DFT results

In experiments on K3CoF6 (cubic, Fm-3m), the density is 3.11 g/cm³. Calculations on tripotassium hexafluorocobaltate in C2/m with r2SCAN+U yield a ρ of 2.91 g/cm³ and a decomposition energy (negative if stable) of 24 meV atom⁻¹.
With r²SCAN, we obtain for CuAlGe2N4 in Pc a ρ of 5.54 g/cm³, a decomposition energy (negative if stable) of 61 meV atom⁻¹ and a cohesive energy (E_coh) of 4.74 eV/atom.
Calculations on AuS2At in C2/m with r2SCAN+D4 yield a ρ of 7.41 g/cm³ and a decomposition energy (negative if stable) of 58 meV atom⁻¹.
With r²SCAN, we obtain for Hf4Mo3Al5 in P-6m2 a ρ of 9.05 g/cm³, a decomposition energy (negative if stable) of -17 meV atom⁻¹, a cohesive energy (E_coh) of 5.44 eV/atom and a DOS at EF of 0.47 per eV per atom.
With r²SCAN, we obtain for K3SrFeO3 in Cmcm a ρ of 3.11 g/cm³, a decomposition energy (negative if stable) of 74 meV atom⁻¹ and a cohesive energy (E_coh) of 3.82 eV/atom.
Calculations on CeTl in Cmcm with r²SCAN yield a ρ of 9.63 g/cm³, a decomposition energy (negative if stable) of 51 meV atom⁻¹, a cohesive energy (E_coh) of 3.41 eV/atom and a DOS at EF of 0.73 per eV per atom.
Calculations on Cs2ZnSnS4 in C2 with r2SCAN+rVV10 yield a ρ of 3.80 g/cm³, a decomposition energy (negative if stable) of 24 meV atom⁻¹ and a cohesive energy (E_coh) of 3.47 eV/atom.
Calculations on Cs3Al4Rh2F21 in Cmcm with r2SCAN+rVV10 yield a ρ of 4.23 g/cm³, a decomposition energy (negative if stable) of 39 meV atom⁻¹ and a cohesive energy (E_coh) of 4.78 eV/atom.
In experiments on Lu2O3 (cubic, Ia-3), the density is 9.423 g/cm³ (theoretical density). Calculations on Lu2O3 in C2/m with GGA-PBE yield a ρ of 8.55 g/cm³, a decomposition energy (negative if stable) of 146 meV atom⁻¹ and a cohesive energy (E_coh) of 6.92 eV/atom.
In experiments on Rb2O (Fm-3m), the density is 4 g/cm³ (cubic, 298 K) and the cohesive energy is 2.57 eV per atom. Calculations on antifluorite Rb2O in Fm-3m with r²SCAN yield a ρ of 4.04 g/cm³, a decomposition energy (negative if stable) of -142 meV atom⁻¹ and a cohesive energy (E_coh) of 2.50 eV/atom.
With r²SCAN, we obtain for MnVO4 in I41md a ρ of 4.94 g/cm³, a decomposition energy (negative if stable) of 13 meV atom⁻¹, a cohesive energy (E_coh) of 5.54 eV/atom and a DOS at EF of 0.02 per eV per atom.
With r²SCAN, we obtain for manganese monogermanide in P63/mmc a ρ of 6.50 g/cm³, a decomposition energy (negative if stable) of 30 meV atom⁻¹, a cohesive energy (E_coh) of 3.68 eV/atom and a DOS at EF of 0.27 per eV per atom.
With r2SCAN+U, we obtain for Ni3O4 in Cmmm a ρ of 5.75 g/cm³ and a decomposition energy (negative if stable) of 11 meV atom⁻¹.
With r²SCAN, we obtain for LaZn2Al2 in I4/mmm a ρ of 5.44 g/cm³, a cohesive energy (E_coh) of 3.32 eV/atom and a DOS at EF of 0.30 per eV per atom.
Calculations on Be2B2O5 in Pna21 with r²SCAN yield a ρ of 3.10 g/cm³ and a cohesive energy (E_coh) of 6.55 eV/atom.
With r²SCAN, we obtain for Mn4Ir7Ge6 in Im-3m a ρ of 12.80 g/cm³, a decomposition energy (negative if stable) of 43 meV atom⁻¹, a cohesive energy (E_coh) of 5.42 eV/atom and a DOS at EF of 0.32 per eV per atom.
With r²SCAN, we obtain for Pd7TlB in F-43m a ρ of 11.85 g/cm³, a cohesive energy (E_coh) of 4.34 eV/atom and a DOS at EF of 0.44 per eV per atom.
Calculations on LiYZr2O6 in Pmn21 with r²SCAN yield a ρ of 4.97 g/cm³, a decomposition energy (negative if stable) of 55 meV atom⁻¹ and a cohesive energy (E_coh) of 6.92 eV/atom.
With r2SCAN+U, we obtain for CuFeF6 in P21/c a ρ of 4.23 g/cm³.
Calculations on La5Mg3 in Cmmm with GGA-PBE yield a ρ of 4.85 g/cm³, a decomposition energy (negative if stable) of 55 meV atom⁻¹, a cohesive energy (E_coh) of 3.24 eV/atom and a DOS at EF of 1.43 per eV per atom.
Calculations on Ba2AlTaO6 in Fm-3m with GGA-PBE yield a ρ of 7.42 g/cm³, a decomposition energy (negative if stable) of 22 meV atom⁻¹ and a cohesive energy (E_coh) of 6.40 eV/atom.
Calculations on FeCo3H in Pm-3m with r²SCAN yield a ρ of 8.45 g/cm³, a decomposition energy (negative if stable) of 133 meV atom⁻¹, a cohesive energy (E_coh) of 4.19 eV/atom and a DOS at EF of 0.83 per eV per atom.
With r2SCAN+U, we obtain for Fe2PdO6 in P312 a ρ of 5.80 g/cm³.
Calculations on strontium zincate in Pnma with GGA-PBE yield a ρ of 5.41 g/cm³, a decomposition energy (negative if stable) of -2 meV atom⁻¹ and a cohesive energy (E_coh) of 4.32 eV/atom.